Computed values

r2SCAN meta-GGA run on CaNi₃Se₄ (No. 14) finished: magnetic moment = 0.00 μB per atom
r2SCAN meta-GGA run on Sr₂TiSiO₆ (No. 141) finished: magnetic moment = 0.00 μB per atom